Calculated properties

low-density a-InGaZnO4 (ρ = 5.53 g/cm³), O atom (bonded to 3 In and 1 Ga at 2.11 to 2.23 Å), quenched sample no. 8, free of defects / r2SCAN with semicore states (remark: such values missed their lab check; a learned potential made the glass) / ¹⁷O quadrupole coupling constant (C_Q): -2.25 MHz
a shorted capacitor of polar (Pca21) Hf0.5Zr0.5O2 (001) between W(110) electrodes, 8 cation planes thick, ordered alloy, bcc W strained to fit the film, abrupt single-domain model, polarization counted from cubic fluorite, with 1/2 F added for each outermost cation at its top interface, polarized away from the top interface, at the interface that the polarization points toward / r2SCAN+rVV10 (remark: not checked against measurements) / O(film)–W(electrode) contacts per unit interface area: 8.8 per nm² / minimum O(film)–W(electrode) interatomic distance d_min: 2.02 Å / avg. contact length, film O to electrode W: 2.10 Å / Zr(film)–W(electrode) contacts per unit interface area: 15.1 per nm² / minimum Zr(film)–W(electrode) interatomic distance d_min: 2.81 Å / avg. contact length, film Zr to electrode W: 3.25 Å
HCHO adsorbed on the Pt (111) facet / rev-vdW-DF2 / shortest adsorbate-to-substrate C–Pt bond distance: 2.07 Å / shortest adsorbate-to-substrate O–Pt bond distance: 2.20 Å / C–H bond length in the adsorbate: 1.10 Å / C–O bond length in the adsorbate: 1.39 Å
gas-phase DEA process e⁻ + Cu(OAc) → Cu + OAc⁻ / PBE0-D3(BJ)//ωB97X-D3(BJ) (remark: not checked against measurements) / minimum energy thermochemically required for the reaction at 0 K: 0.15 eV